Calculated properties

tetragonal Hf2TiN2O (I4/mmm, no. 139), under 8 GPa / PBEsol / near-Fermi-level density of states (DOS, window half-width ≈ 0.2 eV): 0.445 states/eV per atom
trigonal RuCoNiSi6 (P3m1, no. 156), (0001) plane strained biaxially by +2% / PBE / near-Fermi-level density of states (DOS, window half-width ≈ 0.2 eV): 0.373 states/eV per atom